| formula | symmetry | functional | remark | formation enthalpy [eV per atom] |
|---|---|---|---|---|
| NbTi2Ru | P4/mmm | WC | doubtful: it includes the strain energy of another functional's geometry | -0.4 |